DFT results

| Crystal | expt. | Theory | RPA cohesive energy [eV/atom] | Energy of formation from the elements within the RPA [eV/atom] |
|---|---|---|---|---|
| akimotoite (magnesium metasilicate) | formation enthalpy -1509 kJ/mol (akimotoite, 298 K) | the RPA on formation and cohesion (on r²SCAN's orbitals) | 5.68 | -3.04 |